DFT results

Mn2CoMg in F-43m by HSE06 (remark: doubtful) -> calculated band gap 0.00 eV
Ti4CoIr8Al3 in P4/mmm, at 8 GPa by HSEsol -> calculated band gap 0.00 eV
BaMgAg2V2O8 in P-3, +1.6% uniaxial strain along [0001], other dimensions held by HSE06 -> calculated band gap 4.33 eV
Cs2PbF2Br4 in C2/m, on the lattice of Cs2SnF2Br4 by vdW-DF-cx -> calculated band gap 0.57 eV
CuNCO in Cm, under uniaxial strain of +2.4% in the [010] direction by TASK -> calculated band gap 3.14 eV
Ni5CuIn2 in R-3m by HSE06 -> calculated band gap 0.00 eV
Ca2TaO4 in I4/mmm by r²SCAN -> calculated band gap 0.00 eV
BaHg2P2 in P-3m1 by r²SCAN -> calculated band gap 0.00 eV